Computed values

Compound  Space group  Case  Method  Remark  Result
gallium arsenide (GaAs)  -  Mg_Ga-Si_Ga associate, charge 0, Cs symmetry, local vibrational mode: the 6th highest of 6, mainly a stretch of As-Mg  r²SCAN  -  harmonic vibrational frequency 321 1/cm; harmonic vibrational wavenumber after ²⁴Mg → ²⁶Mg substitution of the defect Mg atom 312 1/cm
zinc blende Si0.5Ge0.5  -  Au_Si defect, chemically ordered alloy, total spin moment of 0 μ_B in the -1 charge state and 1 μ_B in the -2 charge state  r²SCAN  the spin is unsure; the same atoms are lower as another defect; one charge would lose its carrier to a band; such values missed their lab check  luminescence band width at 0 K for capture of a hole by the defect with charge -2 0.07 eV
the reaction CH3CH(CH3)OH* → CH3C(CH3)OH* + H* on Ru(0001) precovered with 1.3 PhEt per nm²  -  1.59 nm² cell, PhEt: ethylbenzene  rev-vdW-DF2  this method missed its lab check on clean surfaces' barriers; the clean surface's cell may differ in width  transition-state energy relative to that on the clean surface, both referenced to the gas phase 0.08 eV
O vacancy in the vicinity of the a-In2O3/a-HfO2 interface  -  layer: amorphous HfO2, distance from interface 1: 1.0 Å, bonded atoms: 3 Hf + 1 In  TASK  one site in one model; one charge is only metastable; not converged with the cell's size; a lower structure may be missing; the same calculation in HSE06 missed its lab check  (+2/+1) charge transition level above the a-In2O3 VBM 2.85 eV; (+2/0) charge transition level above the a-In2O3 VBM 2.44 eV
zinc blende silicon carbide  -  Fe_Si defect, 3C, charge +1, S = 1/2, approx. D2d symmetry  PBEsol on HSE06 geometries  the ground state is unsure; may be spin-contaminated; not a gapped ground state in this method  total spin population on the C atoms -0.02 electrons; total spin population on the Fe atoms 0.93 electrons; total spin population on the Si atoms 0.09 electrons
pristine Cu2O (111) facet  -  C atom (in C3H9Si; bonded to 3 H and Si, and to Cu of the surface) of reacted SiMe3Cl (split into C3H9Si (on Cu and O) and Cl (on Cu)), adsorbed at an areal density of 0.81/nm²  PBEsol ΔSCF on r2SCAN+rVV10 geometries  its lab check passed, but had no case like this; another termination may be more stable; the surface is metastable, as it has a lower form; includes a rearrangement of the slab; other products may be lower  C 1s binding energy (referenced to the vacuum level of the adsorbate-free surface, calibrated to one measured line) 289.68 eV
rhombohedral LaAlO3  R-3c  Er on Al's site, with the pure elements as reservoirs  rev-vdW-DF2 with HSE06 band edges  the guest's 4f shell is frozen; not checked against measurements  defect formation enthalpy with the Fermi energy at midgap 1.94 eV; preferred defect charge q with the electron chemical potential at mid-gap 0.00 e
aluminum nitride (AlN)  -  Be_Al-O_N associate, charge 0, atom: Al with 1 O at 1.84 Å and 3 N at 1.87 to 1.88 Å, 1.8 Å from the defect  PBEsol ΔSCF on r2SCAN geometries  such values missed their lab check, which had only other elements  Al 2p core-level binding energy shift from the defect-free crystal 0.45 eV
gallium nitride (GaN)  -  Cd_Ga-Sn_Ga associate, energetically preferred configuration in each charge state  HSE  not checked against measurements  relaxation volume in charge state 0 14.7 Å3; strain derivative of the formation energy in charge state 0 under tensile biaxial strain in the (001) plane -287 meV/%; strain derivative of the defect formation energy for uniaxial stress along [100] (tensile strain positive), charge state 0, minimum over defect orientations -100 meV/%; rate of change of the formation energy with uniaxial-stress tensile strain along [100], q = 0, highest value over orientations -96 meV/%
amorphous In-Ga-Zn oxide (In:Ga:Zn = 1:4:1)  -  O atom (neighbours Ga at 1.93 Å (which has 4 O), Ga at 1.94 Å (4 O), In at 2.33 Å (5 O), In at 2.41 Å (5 O); 2.8 Å from the defect) at an O vacancy (charge +2; the missing O was bonded to 3 Ga; nearest metals Ga at 1.7 Å, Ga at 2.3 Å, Ga at 2.3 Å, Ga at 3.4 Å and Ga at 3.6 Å), 1 eV broadening, energy scale calibrated to ZnO's measured peak  LAK with a full core hole on r2SCAN geometries  such values missed their lab check; a learned potential made the glass  O K-edge absorption onset at a cross section of 0.25 Mb 532.35 eV; O K-edge absorption centroid position in the 528–548 eV window 538.23 eV; location of the 1st of 3 maxima in the O K-edge absorption cross-section 533.7 eV; O K-edge absorption peak energy (2nd of 3 peaks) 538.0 eV; oxygen K-edge NEXAFS peak position (3rd peak out of 3) 545.4 eV
H2PO4⁻ pathway for Si–O cleavage of the SiO_xN_y model cluster Si(NH2)3-OSiH3 in water  -  3 added explicit waters, c(etchant) = 1 mol/L, along the associative path  r2SCAN-D4/SMD//B3LYP-D4  this method missed its lab check; probably overstates the barrier, as another protonated group would leave first  activation free energy at 25 °C (largest rise from the reactants or any earlier minimum) 96.3 kJ mol⁻¹; log10 of the pseudo-first-order Eyring rate constant per bond in s⁻¹ at 25 °C and 1 mol/L etchant -4.1
bare Ti(0001)  -  surface Ti atom (bonded to 10 Ti, and to C, O and Co of the adsorbate; 0.3 Å below the adsorbate-free surface's top heavy atom) beside the adsorbed product of the step CoCp(CO)2 → Co(C5H5)(CO)* + CO*, coverage 0.84 per nm²  r2SCAN on r2SCAN+rVV10 geometries  the product may have lower forms  Q_Bader of Ti (ground state) 0.29 e; Bader charge on Ti in the core-hole state, including the charge of the hole -0.30 e
uncharged 180° domain wall in an SnS-type monolayer of SnGeTe2 (Ge and Te above, Sn and Te below)  -  starting from a between-rows wall, a two-wall supercell 6 cells long  LDA  not checked against measurements; the wall may be at a saddle, and functionals differ widely  domain wall energy (negative if stripe domains are favored) 14.97 meV/Å; maximum polar displacement between domain walls normalized to the single-domain value 0.54
substitutional Si_(1−x)Ti_x (Fd-3m, x = 3.12%, [Ti] = 1.5×10²¹ cm⁻³)  -  periodic neutral impurities, r2SCAN lattice of the undoped host, spin-orbit coupling neglected  TASK on r2SCAN geometries  not checked against measurements  energy shift on doping of the lowest component of the split conduction band minimum -0.198 eV; lowest-sublevel spectral weight of the split conduction band minimum (CBM) 52 %; conduction band edge shift ΔEc on doping (second-lowest split level) 0.361 eV; unfolding weight of the second CBM sublevel in order of increasing energy 23 %; ΔE on doping (3rd-lowest sublevel of the split CB edge) 0.746 eV; percentage spectral weight of the third-lowest split CBM level 14 %
Cu(acac)2 adsorbed on Al-terminated θ-CuAl2(001) precovered with 2.7 CH3CH(CH2)CH3 per nm²  -  1.83 nm² cell, acac: acetylacetonate  rev-vdW-DF2  this method missed its lab check on clean surfaces; the surface itself rearranges; the layer rearranges into a higher form than its reference, and a lower one may exist; it may split as it lands; the search may have missed a lower arrangement of the layer  adsorption energy (negative values indicate binding) -4.41 eV
β-Si3N4(0001) with 6.0 Cl and 6.0 NH per nm²  -  etch step (*N)2(*NH)SiCl + HF(g) + NH3(g) → (*N)2SiClF + *NH2 + NH3(g) (HF breaking the Si-N back bond (to *NH), with NH3 as the proton's relay), 1.50 nm² cell  r2SCAN+rVV10  -  ZPE correction to the coadsorption energy of both molecules before reaction 0.16 eV